## Al7P2As3Bi2 (space group R3m)
SG4 results
volume: 24 Å³ per atom

## Ta3NbRu4 (space group I4/mmm, #139)
rev-vdW-DF2 results
computed band gap: 0.0 eV

## La2OIBr (space group C2/m, #12)
rev-vdW-DF2 results
volume: 32 Å³ per atom

## Rb2Ag2ZrSe4 (space group C222), at 2 GPa
HSEsol results
computed band gap: 2.5 eV

## Ca8Pd (space group Fm-3m)
DFT-PBEsol results
computed band gap: 0.0 eV

## ZnCdAl4O8 (space group F-43m), at 8 GPa
DFT-r2SCAN results
volume: 10 Å³ per atom

## NaFeSb2O6 (space group R3, #146)
PET-OMat-S (machine-learned potential) results
remark: not the ground state
volume: 14 Å³ per atom

## Co5PdAl6 (space group Cmmm, #65), ε = +1.5% along [010], all other strain components zero
PBEsol+DMFT results
largest lasting moment of a d shell in the paramagnet: 0.292 μB
largest instantaneous moment of a d shell: 1.347 μB
mass enhancement of the quasiparticles: 1.549

## Na2LiSbSe4 (space group I-4, #82)
DFT-r2SCAN results
hole mass (harmonic mean over directions): 1.305 m_e
median energy of the optical transitions: 5.243 eV

## La3NbO7 (space group Pnma)
HISS results
remark: doubtful
mean electron effective mass: 1.67 electron masses

## Ti4MoGeSi2 (space group Imm2, #44), (001) biaxial strain, ε = +1.2%
HISS results
computed band gap: 0.0 eV

## Ru3CuAl6 (space group P3m1, #156)
MACE-MPA-0 (machine-learned potential) results
bulk modulus: 132 GPa

## Mg2CdZnTe4 (space group I-42m, #121), (001) biaxial strain, ε = -2%
DFT-r2SCAN results
computed smallest direct gap: 2.130 eV

## Rb2K2Mg2SnSi (space group Amm2)
MACE-MPA-0 (machine-learned potential) results
lowest optical phonon at the zone centre (negative if imaginary): 34.28 cm⁻¹

## CH4N2S (space group P21212, #18), at 0.5 gigapascals
HSE06+D3 results
mean electron effective mass: 1.12 electron masses

## Hf4CoGa (space group P4/mcc, #124)
PBEsol+DMFT results
largest lasting moment of a d shell in the paramagnet: 0.130 μB
largest instantaneous moment of a d shell: 1.433 μB
mass enhancement of the quasiparticles: 1.046

## Hg4PbSe4Te (space group Imm2, #44)
DFT-r2SCAN results
density: 7.371 g/cm³
mean distance to the nearest neighbour: 2.733 Å
lattice constant a: 4.466 Å
lattice constant b: 4.533 Å
lattice constant c: 32.34 Å
mean distance from the Pb site to its 4 nearest neighbours: 3.036 Å

## Nb4Co3Ni3Cu2 (space group Pm), -1.6% biaxial strain in the (001) plane
DFT-r2SCAN results
density of states within about 0.4 eV of the Fermi level: 1.135 states/eV per atom
energy relative to the unstrained cell: 8.501 meV/atom
mean in-plane stress, positive in tension: -6.921 GPa

## LaPtGaN (space group P4/nmm, #129), ε_[100] = -1.2%, uniaxial
DFT-PBEsol results
density of states within about 0.2 eV of the Fermi level: 0.322 states/eV per atom
energy relative to the unstrained cell: 0.704 meV/atom
uniaxial stress, positive in tension: -1.003 GPa

## Pd6Cu (space group R-3, #148)
DFT-r2SCAN results
elastic constant C33: 278.1 GPa
elastic constant C44: 38.06 GPa
Poisson's ratio (Hill average): 0.388
longitudinal speed of sound in a polycrystal: 4.571 km/s
transverse speed of sound in a polycrystal: 1.953 km/s
elastic Debye temperature: 269.5 K

## Ga3InAlN5 (space group R3m, #160)
PET-OMat-S (machine-learned potential) results
remark: without LO-TO splitting
highest zone-center phonon frequency: 654 cm⁻¹

## Al2SSeTe (space group Cm), on the lattice of Ga2SSeTe
DFT-PBEsol results
bulk modulus: 29 GPa

## LiYbTe2 (space group Fd-3m, #227)
PET-OMat-S (machine-learned potential) results
formation energy: -1.3 eV per atom

## Zn3CdIr4Rh4Al4 (space group P-43m)
SevenNet-0 (machine-learned potential) results
bulk modulus: 204 GPa